First-principles data

[r2SCAN] PbAgO3 (space group No. 204): mass per unit volume = 8.91 g/cm³, signed distance to the hull of all other phases (positive above) = 47 meV atom⁻¹, cohesive energy (E_coh) = 3.44 eV/atom, electronic density of states at the Fermi level N(EF) = 0.27 per eV per atom
[r2SCAN] PbHgBa (space group No. 194): net magnetic moment μ = 0.00 μB per atom
[r²SCAN+U] cobalt trifluoride (space group No. 15), element: Li: average lithium insertion voltage = 4.81 V, theoretical specific capacity for lithium insertion = 112 mAh/g
[r²SCAN+rVV10] Mn2O3F (space group Cmcm): V/N = 9.7 Å3/atom
[r²SCAN+rVV10] iodosyl sulfate (space group No. 15): mass per unit volume = 4.44 g/cm³, signed distance to the hull of all other phases (positive above) = -23 meV atom⁻¹, cohesive energy (E_coh) = 3.28 eV/atom
[r2SCAN] AlWCo2 (space group No. 225): mass per unit volume = 10.83 g/cm³, signed distance to the hull of all other phases (positive above) = 74 meV atom⁻¹, cohesive energy (E_coh) = 5.45 eV/atom, electronic density of states at the Fermi level N(EF) = 0.44 per eV per atom
[r²SCAN+rVV10] HfAsPS2 (space group R3m): net magnetic moment μ = 0.00 μB per atom
[r2SCAN] OsCoFeGe (space group No. 216): mass per unit volume = 12.31 g/cm³, cohesive energy (E_coh) = 5.38 eV/atom, electronic density of states at the Fermi level N(EF) = 0.188 per eV per atom
[r2SCAN] KCaO7 (space group No. 5): theoretical E_gap = 1.07 eV
[r²SCAN+rVV10] ordered CoSBr0.5Cl0.5 (space group No. 25): mass per unit volume = 4.42 g/cm³, signed distance to the hull of all other phases (positive above) = 74 meV atom⁻¹, cohesive energy (E_coh) = 3.76 eV/atom
[r2SCAN] GdRuBeB3 (space group Cmmm): maximum local magnetic moment = 6.96 μ_B, Js = 1.22 T, magnitude of the spin polarization at the Fermi level = 4 %, energy of the lowest non-ferromagnetic order relative to the ferromagnetic state = 0.0 meV per magnetic atom
[r²SCAN+rVV10] Tl2CsO2F3 (space group No. 166): V/N = 19.1 Å3/atom
[r²SCAN+U] TcNiO3 (space group No. 146): net magnetic moment μ = 0.00 μB per atom
[r2SCAN] Al2V4TiC3 (space group No. 166): mass per unit volume = 4.92 g/cm³, signed distance to the hull of all other phases (positive above) = -3 meV atom⁻¹, cohesive energy (E_coh) = 6.01 eV/atom, electronic density of states at the Fermi level N(EF) = 0.44 per eV per atom
[r²SCAN+U] IrMnSrO6 (space group No. 149): theoretical min. direct gap = 0.85 eV
[r2SCAN] Fe2YO4 (space group No. 13): V/N = 13.0 Å3/atom